When a free-standing (011) film of 7 cation layers cut from polar orthorhombic (Pca21) Hf0.5Zr0.5O2 (polar axis c, Hf and Zr in alternate planes, bare) is calculated with HSE06 on r2SCAN+rVV10 geometries (remark: not checked against measurements), the energy of the crystal that it was cut from relative to the bulk monoclinic (P21/c) phase is 66.5 meV per cation. We ran r2SCAN+rVV10 on a freestanding ZrO$_2$ membrane with (101) faces and 8 cation layers, derived from the polar oIII polymorph (Pca2_1) (polar axis c, with 1 NH3 taken up on each face per 37 Å² cell) (remark: not checked against measurements) and found that its energy of the crystal that it was cut from relative to the bulk monoclinic (P21/c) phase is 34.8 meV per cation. We ran PBEsol on r2SCAN+rVV10 geometries on a free-standing (001) slab of tetragonal (P42/nmc) HfO$_2$ with 6 cation layers (indexed on a 3.6 × 3.6 × 5.2 Å cell, in-plane lattice relaxed, with areas as cut, bare) (remark: not checked against measurements) and found that its energy of the crystal that it was cut from relative to the bulk monoclinic (P21/c) phase is 134.8 meV per cation.